| formula | symmetry | method | result |
|---|---|---|---|
| ScAuZnIn | F-43m, no. 216 | r2SCAN | ħω_p 5.63 eV; RMS Fermi velocity 8.98 ×10⁵ m/s; electrical resistivity times electron MFP 14.0 ×10⁻¹⁶ Ω m² |
| CsBeMnSe3 | Cmcm, no. 63 | r2SCAN+rVV10 | occupation n_5p per Cs atom 6.0; occupied Cs 5p band center relative to the Fermi level -8.96 eV; occupation n_3d per Mn atom 5.3; occupied Mn 3d band center relative to the Fermi level -3.50 eV; occupation n_4p per Se atom 4.7; occupied Se 4p band center relative to the Fermi level -2.86 eV |
| La4CoAu2 | C2/m, no. 12 | r2SCAN | reflectance at 450 nm 53 %; reflectance at 550 nm 55 %; reflectance at 633 nm 58 %; reflectance at 650 nm 59 % |
| Au2Zn | Cmcm, no. 63 | r2SCAN | imaginary part of the dielectric constant due to interband transitions at 0.5 eV 56; imaginary part of the dielectric constant due to interband transitions at 0.75 eV 54; imaginary part of the dielectric constant due to interband transitions at 1 eV 41; imaginary part of the dielectric constant due to interband transitions at 1.25 eV 24; imaginary part of the dielectric constant due to interband transitions at 1.5 eV 16; imaginary part of the dielectric constant due to interband transitions at 2 eV 8.1 |
| C16H15BrN2O | P-1 | r2SCAN+rVV10 | shortest H–N distance 1.02 Å; shortest C–H distance 1.08 Å; shortest C–O distance 1.24 Å; shortest C–N distance 1.36 Å; C–C nearest-neighbor distance 1.38 Å; shortest C–Br distance 1.90 Å |
| NaLiB2N2H10 | P-1 | r2SCAN + spin-orbit coupling | r2SCAN-calculated gap including spin-orbit effects 4.55 eV |
| BaSeO4 | P21/c, no. 14 | r2SCAN shifted to the HSE06 gap | direct-transition absorption onset at α = 1 × 10⁴ cm⁻¹ 6.77 eV; theoretical E_onset − Eg 0.68 eV; direct-transition absorption onset at α = 10 × 10⁴ cm⁻¹ 7.13 eV; direct absorption coefficient at 589 nm 0.00 per μm; theoretical maximum power conversion efficiency of a 0.5 μm thick solar cell from direct absorption 0.0 % |
| Ti6Ni5Ir | C2/m | r2SCAN | Ti 3d partial density of states at the Fermi level per eV per Ti atom 0.72; Ni 3d partial density of states at the Fermi level per eV per Ni atom 0.44; Ir 5d partial density of states at the Fermi level per eV per Ir atom 0.23 |
| ZrTiTaNb | F-43m, no. 216 | r2SCAN | ħω_p 5.71 eV; RMS Fermi velocity 4.42 ×10⁵ m/s; electrical resistivity times electron MFP 7.12 ×10⁻¹⁶ Ω m²; current spin polarization 21 % |
| C17H18O3S | P-1, no. 2 | r2SCAN+rVV10 | occupation n_3p per S atom 2.8; sulfur 3p band centre (filled states only, valence band top at zero) -4.82 eV |
| AgCdRhF6 | P42nm, no. 102 | r2SCAN | electron density-of-states effective mass 1.7 m0; effective density of states for electrons at T = 300 K 5.4e+19 cm⁻³; energy offset of the second conduction band from the first 0.00 eV; hole eff. mass 10 m0; density-of-states mass md* for holes 15 m0; Nv at 300 K 1.5e+21 cm⁻³ |
| C14H6K2O18Tb2 | P-1, no. 2 | r2SCAN+rVV10 | elastic constant C44 17.8 GPa; elastic constant C55 13.5 GPa; elastic constant C66 13.8 GPa; elastic constant C14 2.6 GPa; elastic constant C15 5.5 GPa; elastic constant C16 4.5 GPa |
| LaCu2SbAs | P4/nmm, no. 129 | r2SCAN | L* (CIELAB colour) 77; CIE 1976 a* coordinate -2; yellowness (b*) -1; CIELAB chroma C* 2 |
| NdRh4B4 | P42/nmc, no. 137 | r2SCAN | imaginary part of the dielectric constant due to interband transitions at 3 eV 14; imaginary part of the dielectric constant due to interband transitions at 5 eV 9.5 |
| V4MoRu3 | Pmmm | r2SCAN | average imaginary part of the interband relative permittivity (800–2500 nm) 47 |
| Na2Tl2PdO6 | C2/m | r2SCAN | electric field gradient Vzz at Na -1.29 ×10²¹ V/m²; quadrupole asymmetry parameter for sodium 0.19; Na NQCC (absolute value) 3.24 MHz; highest pure quadrupole resonance frequency of sodium 1.63 MHz; electric field gradient Vzz at Tl 19.6 ×10²¹ V/m²; quadrupole asymmetry parameter for thallium 0.19 |